- B20 CoSi (space group P213), -4.5% biaxial strain in the (001) plane: DFT-LDA lowest Γ-point phonon frequency excluding acoustic modes (imaginary reported as negative) 201.2 cm⁻¹
- ordered AlP$_{0.5}$As$_{0.5}$ (space group Pmn2$_1$, no. 31), in the Ga$_2$PAs lattice: DFT (PBEsol) static ε$_r$ 11.0
- Hf$_3$Ta$_2$Ga$_3$ (space group P6$_3$/mcm, no. 193): DFT-LDA D$_{calc}$ 13.16 g cm⁻³, mean nearest-neighbour distance 2.687 angstrom, a 7.762 angstrom, unit-cell parameter c 5.354 angstrom, mean distance d$_{avg}$ of the 8 nearest atoms from the Ta site 2.718 angstrom
- TiNbO$_4$ (space group Cmmm, no. 65): DFT (PBEsol) density of electronic states g(E) within roughly 0.2 eV on either side of the Fermi level 0.569 states/eV per atom
- Ta5W2C7 (space group R-3m), -1% uniaxial strain along [1-100]: r2SCAN meta-GGA density of electronic states g(E) within roughly 0.4 eV on either side of the Fermi level 0.343 states/eV per atom, E$_{strain}$ 1.598 meV/atom, axial stress under uniaxial loading (tensile positive) -4.816 GPa
- Sr$_2$TiPbO$_6$ (space group P4/mmm, no. 123): MACE-MPA-0 (machine-learned potential) (remark: without LO-TO splitting) maximum zone-center phonon frequency (no LO-TO splitting) 721 cm⁻¹
- CuAu-I ordered InGaAs2 (space group P-4m2): DFT (PBE) (remark: doubtful) G$_{VRH}$ 28.95 GPa, Young's modulus (Voigt–Reuss–Hill average) 73.61 GPa, elastic constant C$_{11}$ 93.57 GPa, elastic constant C$_{12}$ 27.02 GPa, elastic constant C$_{13}$ 39.47 GPa, elastic constant C$_{33}$ 83.63 GPa
- La$_2$ScInO$_6$ (space group P4/mmm, no. 123): DFT (PBE) formation energy -2.77 eV per atom
- ordered Sn$_{0.25}$Ge$_{0.75}$Se (space group Pm, no. 6), -3% (001) biaxial strain: rev-vdW-DF2 longest Sn bond length in the first coordination shell 2.825 angstrom, out-of-plane strain normal to (001) 1.447 %
- Co$_2$Ni$_3$Si$_{10}$ (space group I4/mmm, no. 139), P = 6 GPa: DFT (PBEsol) a 3.734 angstrom, unit-cell parameter c 26.46 angstrom, D$_{calc}$ 5.174 g cm⁻³, mean nearest-neighbour distance 2.276 angstrom, shortest Ni–neighbor distance in the first coordination shell 2.281 angstrom, longest Ni bond length in the first coordination shell 2.316 angstrom
- Zr$_3$S$_2$Se$_4$ (space group P$\bar{3}$m1, no. 164), in the Sn$_3$S$_2$Se$_4$ lattice: DFT-LDA (remark: doubtful: the gap is so narrow that the bands may be inverted) effective mass of electrons 0.49 m_0
- ZrReS$_2$Te$_2$ (space group P$\bar{6}$m2, no. 187): PBE+D3(BJ) D$_{calc}$ 7.584 g cm⁻³, mean nearest-neighbour distance 2.670 angstrom, a 3.359 angstrom, unit-cell parameter c 13.37 angstrom, mean distance d$_{avg}$ of the 6 nearest atoms from the Zr site 2.933 angstrom